DFT-HSE06 gives Sn2PbSi5 [P-42m, #111] a frequency of the lowest Γ-point optical mode (negative values denote imaginary frequencies) of 61.24 cm⁻¹.
HSE03 gives HfPdCuIn [F-43m, #216] a frequency of the lowest Γ-point optical mode (negative values denote imaginary frequencies) of 113.2 cm⁻¹.